Calculated properties

At the RPBE on r2SCAN geometries level, Li diffusion via vacancies in cubic NiAl (Pm-3m) (substituting for Ni, as a complex with a vacant Ni site) (remark: the same calculation in r2SCAN missed its lab check; an upper bound) shows an activation energy of diffusion at a fixed vacancy concentration of 2.41 eV.